Computed values

[HISS] interstitial-type H defect near the interface of an orthorhombic HfO2(100) layer on non-crystalline SiO2, 0.8 Å deep in the amorphous SiO2 measured from interface #2, number of bonds: 1 to O for charge +1 e, 2 to Hf for charge -1 e (remark: one site in one model; shallow levels aren't counted; its depth differs with its charge): stable charge with the Fermi level at the VBM of orthorhombic HfO2 = 1 e, stable charge with the Fermi level at the CBM of orthorhombic HfO2 = -1 e
[r2SCAN on r2SCAN+rVV10 geometries] OH-terminated α-cristobalite SiO2(101) bearing 4.9 single Si–OH groups per square nanometer, Ru atom (in C2HO3Ru; bonded to 2 C and O, and to 2 O of the surface) of the adsorbed product of the step O-Ru(C5H5)(CO)2* + H2O → O-Ru(OH)(CO)2* + CpH (earlier: RuCpEt(CO)2 binds at O-H and loses Et as C2H6), areal coverage of 0.61 per square nanometer (remark: the product may have lower forms): Bader charge of Ru (ground state) = 1.21 e, Bader charge of Ru (with the core hole, counting its charge) = 0.95 e, adsorbate's gain of Bader electrons with the core hole (which overstates the charge transfer) = 0.41
[PBE0-D3(BJ) on r2SCAN+rVV10 geometries] phosphosilicate glass (P/Si molar ratio 0.125, simulated as Si32P4O74), one Cl2 molecule, at the migration bottleneck of one glass model, centred 2.1 Å from the nearest atom before gas insertion, tightest contact 2.73 Å from guest Cl to host O (remark: not checked against measurements; the glass is a bond-switching model; what the saddle joins is unconfirmed; the top is approximate, as no saddle converged): barrier to permeation (highest point of the easiest path through the glass, relative to the free gas) = 1.14 eV, barrier to diffusion (highest point of the easiest path through the glass, relative to the lowest site) = 1.58 eV
[harmonic transition-state theory on rev-vdW-DF2] MoO2(NH2)Cl(a) + H(a) → MoO2(NH2)(a) + HCl(a) step on a β-Mo2N(001) slab with both Mo and N in the terminating layer (remark: this method missed its lab check on barriers; probably too high; only an estimate, as no saddle converged): log10 of the forward rate constant in s⁻¹ (200 °C, per site at unit coverages) = -11.6, log10 of the forward rate constant in s⁻¹ (300 °C, per site at unit coverages) = -6.9, log10 of the forward rate constant in s⁻¹ (400 °C, per site at unit coverages) = -3.5, log10 of the backward rate constant in s⁻¹ (300 °C, per site at unit coverages) = 13.1
[HSE06-D3(BJ)//r2SCAN+rVV10] a-Si3N4 with 4.3 NH2/nm² and 4.3 NH/nm², etch step (*N)2SiF2 + H2O(g) → (*N)SiF2(OH) + *NH (H2O breaking the Si-N back bond; once the site has reacted with 1 HF), at the Si atom initially bonded to two F (1.59, 1.60 Å) and two N (1.72, 1.73 Å), 1.72 Å bond cleaved, 1.16 nm² surface cell (remark: not checked against measurements; its edge-sharing tetrahedra may be unusually reactive; one patch of a glass that a learned potential made; one site of one small amorphous model; the surface is metastable, as it has a lower form): reaction energy (from the separated reactants to the product) = -0.40 eV
[TASK on r2SCAN geometries] c-Ge (Fd-3m) at a substitutional Al doping level of 6.8×10²⁰ cm⁻³ (atomic fraction 1.56%), periodically doped with neutral impurities, r2SCAN cell parameters from before doping, excluding SOC, CB edge read at the L point (remark: the same calculation in HSE06 missed its lab check; the band edge that is followed isn't the host's outermost in this method): calculated change in the band gap (undoped host with as many holes in jellium) = 0.008 eV
[ωB97M-V/SMD//B3LYP-D4] aqueous cleavage of the B-O bond of B(OH)2-OSi(OH)3 (a cluster model of borosilicate glass) by HO2⁻ (keeping its O-O bond), explicit solvation by 3 further H2O, 1 mol dm⁻³ etchant, by an associative mechanism (remark: this method missed its lab check): Gibbs energy of the reactant complex relative to the separated reactants (25 °C) = -12.9 kJ/mol, Gibbs energy of the first transition state relative to the separated reactants (B-O forms, 25 °C) = 7.5 kJ/mol, Gibbs energy of the intermediate relative to the separated reactants (adduct, 25 °C) = -36.5 kJ/mol, Gibbs energy of the second transition state relative to the separated reactants (B-O breaks, 25 °C) = 13.1 kJ/mol, Gibbs energy of the product complex relative to the separated reactants (25 °C) = -2.6 kJ/mol
[HSE06 on r2SCAN+rVV10 geometries] rutile TiO2 with 2 Al_Ti and 1 V_O per 16-f.u. cell, lowest arrangement found, (001) film at -1% biaxial strain, space group Fmm2 (remark: not checked against measurements; the rutile cell can't hold a distortion that may lower it): calculated band gap = 3.53 eV